{"formula": "Ti(N(CH3)2)2(NH3)Cl2 adsorbed on N/Ti-terminated TiN(100)", "xc": "RPBE//rev-vdW-DF2", "remark": "the same calculation in rev-vdW-DF2 missed its lab check", "energy of formation from Ti(s), CH4(g), NH3(g), HCl(g) and H2(g) [eV]": -0.08}
{"formula": "N on O's site in amorphous In-Ga-Zn oxide (In:Ga:Zn = 2:2:1)", "case": "at an O site originally bonded to In at 2.04 Å, In at 2.06 Å, In at 2.07 Å, Fermi level at the conduction band minimum, against ½N2 and ½O2", "xc": "HSE06", "remark": "a learned potential made the glass; not checked against measurements, and a related check on crystals missed; a single hole may be bound too weakly; one site in one model", "E^f (q = 0) [eV]": 4.86}
{"formula": "H_i near the a-Al2O3/a-InGa3Zn2O8 interface", "case": "distance to interface 2 = 1.4 Å, in a-InGa3Zn2O8, CN(O) = 1 at q = +1, CN(Ga) = 2 at q = -1, EF - E_VBM(a-InGa3Zn2O8) = 0, μ referenced to H2 molecules", "xc": "HISS", "remark": "one site in one model; not checked against measurements", "defect formation energy E_f for q = +1 [eV]": -3.50, "defect formation energy E_f for q = 0 [eV]": 2.44, "defect formation energy E_f for q = -1 [eV]": 5.14}
{"formula": "adsorbed SiHI2 on Si-terminated CoSi2(111)", "xc": "r2SCAN+rVV10//rev-vdW-DF2", "remark": "the same calculation in rev-vdW-DF2 missed its lab check; some starts fell apart, so it may be short-lived", "reaction energy to form it from the gases HI, SiH4 and H2 [eV]": -2.85}
{"formula": "substitutional F at the O site in a-InGaZnO with In:Ga:Zn = 2:1:1", "case": "site: O, original coordination: 2 Zn (1.91, 1.95 Å) + 2 In (2.13, 2.14 Å), Fermi level: CBM, reference states: ½F2 and ½O2", "xc": "r2SCAN", "remark": "a learned potential made the glass; not checked against measurements; one site in one model; may include the glass's own relaxation; in a larger cell the conduction band may take its electrons; includes a lasting rearrangement of the glass", "E^f (q = -1) [eV]": 0.77}
{"formula": "substitutional N at the O site in a-InGaZnO with In:Ga:Zn = 3:1:1", "case": "O site with Zn–O = 2.07 Å and In–O = 2.12, 2.16, 2.22 Å before defect formation, EF = E_CBM, chemical potentials from ½N2 and ½O2", "xc": "r2SCAN", "remark": "a learned potential made the glass; not checked against measurements, and a related check on crystals missed; a single hole may be bound too weakly; one site in one model", "E^f (q = 0) [eV]": 5.02}
{"formula": "cyclic CCCH2CH2CHCHCHCH2 adsorbed on the Rh(211) surface", "xc": "optB88-vdW//rev-vdW-DF2", "remark": "the same calculation in rev-vdW-DF2 missed its lab check", "ΔEf [CH4(g)/H2(g) reference] [eV]": 6.14}
{"formula": "cyclo[CCHCHCHCH] adsorbed on Al/Sc-terminated Al3Sc(111) precovered with 10.3 N per nm²", "case": "1.16 nm² cell", "xc": "optB88-vdW//rev-vdW-DF2", "remark": "the same calculation in rev-vdW-DF2 missed its lab check on clean surfaces; the surface itself rearranges; may include a further rebuilding of the surface", "ΔEf [CH4(g)/H2(g) reference] [eV]": 3.96, "adsorption energy relative to that on the clean surface (positive = destabilized) [eV]": -0.89}